Computed values

Al3AgNi2 (space group P4/mmm) / DFT-r2SCAN / (ρλ)_c 9.731 10⁻¹⁶ Ω m²
Zr2C (space group P-3m1) / DFT-r2SCAN / (ρλ)_c 36.95 10⁻¹⁶ Ω m²
RuAg (space group P3m1), on the lattice of RuIr / DFT-r2SCAN / (ρλ)_c 15.32 10⁻¹⁶ Ω m²
ordered Mg0.5Zn0.5RhGa (space group P-3m1) / DFT-PBEsol / (ρλ)_c 11.38 10⁻¹⁶ Ω m²
AlB2-type TaB2 (space group P6/mmm) / BEEF-vdW / (ρλ)_c 5.600 10⁻¹⁶ Ω m²
VPd (space group P4/nmm), on the lattice of TaPd / DFT-r2SCAN / (ρλ)_c 20.96 10⁻¹⁶ Ω m²
HfScSb (space group P4/nmm) / DFT-r2SCAN / (ρλ)_c 37.89 10⁻¹⁶ Ω m²
NiLaSb (space group P6_3/mmc) / DFT-PBEsol / (ρλ)_c 91.00 10⁻¹⁶ Ω m²
WHfGe2Si2 (space group P4mm), on the lattice of NbWGe2Si2 / DFT-PBEsol / (ρλ)_c 21.63 10⁻¹⁶ Ω m²
CdZr4 (space group I4/mmm) / DFT-PBEsol / (ρλ)_c 22.19 10⁻¹⁶ Ω m² / Poisson's ratio νH in the Hill approximation 0.325 / vL (polycrystal) 4.488 km s⁻¹ / S-wave velocity of the polycrystalline material 2.284 km s⁻¹ / Debye temperature from elastic constants 273.2 K
Si2CGe (space group P3m1), +0.8% biaxial strain in the (0001) plane / DFT-r2SCAN / (ρλ)_c 65.69 10⁻¹⁶ Ω m² / E(ε) − E(0) 1.313 meV atom⁻¹ / avg. in-plane stress (+ = tension) 1.806 GPa
ScSbTe (space group P4/nmm), on the lattice of ScSbSe / DFT-r2SCAN / (ρλ)_c 78.37 10⁻¹⁶ Ω m²